DFT results

We ran r²SCAN+rVV10 on a free-standing (111) film of 5 cation layers cut from cubic P-43m HfO2 (at -3% biaxial strain, bare, held to its symmetry) (remark: not checked against measurements; keeps its phase only while its symmetry is held) and found that its interlayer separation Δz between cation planes 1 and 2 (plane 1 at the positive polar surface) is 3.059 Å, its interlayer separation Δz between cation planes 2 and 3 (plane 1 at the positive polar surface) is 3.063 Å, its interlayer separation Δz between cation planes 3 and 4 (plane 1 at the positive polar surface) is 3.056 Å and its interlayer separation Δz between cation planes 4 and 5 (plane 1 at the positive polar surface) is 2.990 Å. We ran r²SCAN+rVV10 on a free-standing (101) slab of tetragonal (P42/nmc) ZrO$_2$ with 2 cation layers (orientation given in the axes of a 3.6 × 3.6 × 5.2 Å cell, both faces clean) (remark: not checked against measurements) and found that its cation sublattice layer spacing L1–L2 (L1 at the surface, both faces averaged) is 2.850 Å. We ran r²SCAN+rVV10 on a freestanding (101)-oriented Hf$_{0.5}$Zr$_{0.5}$O$_2$ thin film 8 cation layers thick, cut from the ferroelectric orthorhombic Pca2_1 phase (polarization along the c axis, alternating Hf/Zr layers, coverage of 5 H$_2$O per 37 Å² on each surface) (remark: not checked against measurements) and found that its interlayer separation Δz between cation planes 1 and 2 (plane 1 at the positive polar surface) is 1.678 Å, its interlayer separation Δz between cation planes 2 and 3 (plane 1 at the positive polar surface) is 1.863 Å, its interlayer separation Δz between cation planes 3 and 4 (plane 1 at the positive polar surface) is 1.842 Å, its interlayer separation Δz between cation planes 4 and 5 (plane 1 at the positive polar surface) is 1.833 Å, its interlayer separation Δz between cation planes 5 and 6 (plane 1 at the positive polar surface) is 1.836 Å and its interlayer separation Δz between cation planes 6 and 7 (plane 1 at the positive polar surface) is 1.830 Å.